First-principles data

Q: What does PBEsol ΔSCF on HSE06 geometries give for a Si atom (bonded to 3 C at 1.86 to 1.88 Å and 1 Si at 2.18 Å; bonded to the added Si; 1.4 Å into the 4H-SiC from the interface at the C face (000-1) of 4H-SiC) at Si on C's site (charge 0; 0.4 Å into the 4H-SiC from the interface at the C face (000-1) of 4H-SiC) in a stack of SiO2 on the polar faces of 4H-SiC (remark: atoms' shifts narrowly missed their lab check; one small model of the interface; the frozen core made Si's shifts 12% too large in test molecules)?
A: The core-level Si 2p binding-energy shift (relative to the same atom without the defect) is -0.62 eV, the initial-state part of the Si 2p shift (relative to the same atom without the defect) is -0.46 eV and the final-state (screening) part of the Si 2p shift (relative to the same atom without the defect) is -0.16 eV.

Q: What does PBEsol ΔSCF on HSE06 geometries give for a Si atom (bonded to 3 Si at 2.31 to 2.33 Å and 1 Sb at 2.54 Å; bonded to the added Sb; 2.1 Å into the Si from the Si/SiO2 interface at the channel's upper face) at a Si dangling bond (backed by two Si and one O) with Sb in place of the Si (charge 0; 0.3 Å into the Si from the Si/SiO2 interface at the channel's upper face) in a stack of HfO₂/SiO₂/Si(001) (remark: atoms' shifts narrowly missed their lab check; one small model of the interface; the frozen core made Si's shifts 12% too large in test molecules)?
A: The core-level Si 2p binding-energy shift (relative to the mean line inside the Si without the defect) is -0.32 eV, the initial-state part of the Si 2p shift (relative to the mean line inside the Si without the defect) is -0.38 eV and the final-state (screening) part of the Si 2p shift (relative to the mean line inside the Si without the defect) is 0.06 eV.

Q: What does HSE06 ΔSCF give for a Si atom (bonded to 4 O at 1.58 to 1.70 Å; 1.8 Å from the defect's centre; 1.1 Å into the amorphous SiO2 from the interface) at an O vacancy (charge +2; 0.6 Å into the amorphous SiO2 from the interface) in a stack of layer of (001)-oriented m-HfO₂ with an amorphous SiO₂ underlayer (remark: atoms' shifts narrowly missed their lab check; one small model of the interface; atoms move off their sites; the frozen core made Si's shifts 12% too large in test molecules)?
A: The core-level Si 2p binding-energy shift (relative to the mean line inside the amorphous SiO2 without the defect) is 0.88 eV.

Q: What does PBEsol ΔSCF on HSE06 geometries give for a Si atom (bonded to 1 O at 1.66 Å, 1 N at 1.70 Å and 2 Si at 2.33 to 2.42 Å; bonded to the added N; 1.1 Å into the Si from the interface) at a regular Si-Si bond with added N (charge -1; 1.0 Å into the Si from the interface) in a stack of nitrided SiO₂ on (001) silicon (remark: atoms' shifts narrowly missed their lab check; one small model of the interface; the frozen core made Si's shifts 12% too large in test molecules)?
A: The core-level Si 2p binding-energy shift (relative to the same atom without the defect) is -0.15 eV, the initial-state part of the Si 2p shift (relative to the same atom without the defect) is -0.48 eV and the final-state (screening) part of the Si 2p shift (relative to the same atom without the defect) is 0.33 eV.